{"compound": "LiSr3CdAsS3", "space_group": "No. 160", "system": "neutral sulfur vacancy (VS), under sulfur-rich conditions", "method": "DFT-r2SCAN", "formation energy E_f [eV]": 4.24}
{"compound": "Zr3Fe3SiP2", "space_group": "No. 189", "system": "treated as non-magnetic", "method": "DFT-r2SCAN", "volumetric mass density [g cm⁻³]": 6.97, "cohesion energy [eV/atom]": 5.54, "N(EF) [per eV per atom]": 0.593}
{"compound": "CaAlGeN3", "space_group": "No. 9", "system": "(010) surface", "method": "G0W0 from r2SCAN, with the vacuum from r2SCAN", "depth of the G0W0 conduction band minimum below the vacuum level at the most stable surface [eV]": 1.02, "ionisation energy of the most stable surface (G₀W₀) [eV]": 5.25}
{"compound": "Ho3Ac(OH)12", "space_group": "No. 8", "method": "DFT-r2SCAN", "remark": "4f moments left out", "net magnetic moment μ [Bohr magnetons per atom]": 0.00}